First-principles data

## rock-salt NbC [Fm-3m], Sb substituting for Nb, 1 in 16
MACE-MPA-0 (machine-learned potential) results
substitutional energy: 5.7 eV

## Y2Au3Al4Sn [P-4m2], neutral vacancy on the Al sublattice (site 1 of 3), 40-atom cell
r²SCAN+SOC results
average DOS within approximately ±0.4 eV of the Fermi level: 0.353 states/eV per atom

## Zr3Nb2N5 [C2/m]
PET-OMat-S (machine-learned potential) results
ΔEf: -1.5 eV atom⁻¹

## GeTe2, slab cut parallel to the (001) plane, about 12 Å thick
LDA results
electron affinity: 5.1 eV

## Bi2Sb2S3Te3 [Pm], nanosheet, 1 layer
TASK results
VBM depth below vacuum: 5.4 eV

## CuAlTe2 [I-42d], Ni substituting for Cu, 1 in 8
r²SCAN+rVV10 results
remark: doubtful: the run may have ended in a false, metastable or unconverged electronic or spin state
maximum site-projected spin moment: 0.722 μB

## VPd2Au2 [I4/mmm], (110) surface, 3.9 Å film
HSE06 results
average DOS within approximately ±0.2 eV of the Fermi level: 0.519 states/eV per atom

## LaPd4Ge2 [P42/mnm], (001) surface, 3.9 Å film
WC results
remark: doubtful
average DOS within approximately ±0.2 eV of the Fermi level: 0.922 states/eV per atom